When SrCa₃Ru₂Ga₂ in No. 8 is calculated with r2SCAN+D3(BJ)-ATM (remark: doubtful: it includes the strain energy of another functional's geometry), the energy of mixing from Sr2RuGa and Ca2RuGa in the R3m structure is 2.722 meV/atom.